{"compound": "amorphous Ga-Zn oxide (Ga:Zn = 5:1)", "system": "defect-free", "method": "HSE06 ΔSCF on r²SCAN geometries", "remark": "such values missed their lab check; a learned potential made the glass", "change in the mean binding-energy difference O 1s minus Ga 2p relative to crystalline β-Ga2O3, mean over 8 quenched samples [eV]": -0.09, "ΔΔE_B(O 1s − Ga 2p), site mean, relative to crystalline β-Ga2O3, minimum of 8 quenched samples [eV]": -0.13, "shift of the mean BE(O 1s) − BE(Ga 2p) versus crystalline β-Ga2O3, maximum over 8 quenched samples [eV]": -0.01, "run-to-run scatter (1σ, 8 melt-quench runs) of the change in average ΔE_B(O 1s − Ga 2p) [eV]": 0.04, "average over 8 quenched samples of the change in the mean O 1s less Zn 2p binding-energy difference relative to crystalline ZnO [eV]": 0.02, "Δ⟨BE(O 1s) − BE(Zn 2p)⟩ vs crystalline ZnO, min over 8 quenched samples [eV]": -0.17}
{"compound": "amorphous Ga-Zn oxide (Ga:Zn = 1:2)", "system": "defect-free, quenched sample 4", "method": "HSE06 ΔSCF on r²SCAN geometries", "remark": "such values missed their lab check; a learned potential made the glass", "change in the average O 1s − Ga 2p binding energy difference relative to crystalline β-Ga2O3 [eV]": -0.04, "shift of the mean ΔBE (O 1s − Zn 2p) from its value in crystalline ZnO [eV]": -0.27}
{"compound": "a-Ga2O3", "system": "quenched structure 5, no defects", "method": "HSE06 ΔSCF on r²SCAN geometries", "remark": "such values missed their lab check; a learned potential made the glass", "change in the average O 1s − Ga 2p binding energy difference relative to crystalline β-Ga2O3 [eV]": -0.07}